Computed values

We ran SCAN on AuRuTi4 in P4/mmm ([001] axis strained uniaxially by +3.6%) and found that its volume is 16.1 Å³ per atom.
We ran HSE06 on InCu2Y2 in P4/mbm ([110] axis strained uniaxially by +2.4%) and found that its volume is 21.6 Å³ per atom.